DFT results

We ran r2SCAN+U on K3Co2PaO6 in C2/m and found that its average electron effective mass is 5.60 m_e. We ran r2SCAN+rVV10 on CaSnI4 in C2/m and found that its hole effective mass at 3° from the c* axis is 0.48 m_e, its hole effective mass along [010] is 1.0 m_e and its hole effective mass at 3 degrees from the crystallographic a direction is 1.1 m_e. We ran r²SCAN on Y2PuN3 in C2/m and found that its ΔH_f is -1.81 eV per atom. When Sr2Au6Si3 in P-62m is calculated with r²SCAN, the reflectance at 450 nm is 45 %, the reflectance at 550 nm is 53 %, the reflectance at 633 nm is 59 % and the reflectance at 650 nm is 61 %. When FrCmO2 in P6_3/mmc is calculated with r²SCAN, the computed band-gap energy is 2.24 eV. When Mg2Ir3In in Cmmm is calculated with r²SCAN, the ΔH_f is -0.31 eV per atom. We ran r2SCAN+rVV10 on FrCdCmTe3 in Cmcm and found that its mean atomic volume is 38.5 A^3/atom. We ran r2SCAN+U on CaFeSi2O6 in C2/c and found that its m_e* (DOS) is 4.3 m_e, its effective DOS N_c (T = 300 K) is 2.3e+20 per cm³, its spacing of the two lowest conduction bands in the spin channel of the CBM is 0.00 eV, its m_h is 15 m_e, its density-of-states mass m_d* for holes is 11 m_e and its effective density of states in the valence band at 300 K is 8.7e+20 per cm³.